formula & case & method & Ga–Sb distance to the leaving group [Å] & d(Ga–Br) of the new bond [Å] & angle θ between the newly formed bond and the bond to the leaving group (LG) [°] \\
\hline
Int2 (Ga(OH)$_{2}$(H$_{2}$O)-SbH$_{2}$ + HBr, Ga–Sb cleavage, GaSb cluster model, aq.) & 3 further explicit waters, etchant at 1 mol/L, its parts already together, a path on which the metal first binds the new group; at this point: with the bond whole and a new group other than water on the metal & B3LYP-D4/C-PCM & 2.681 & 2.380 & 109 \\